Computed values

HfZr₃N₄ (space group C2/m, No. 12) (-1.2% axial strain in the [100] direction) was studied in PET-OMat-S (machine-learned potential), where its atomic volume equals 12.0 Å3/atom.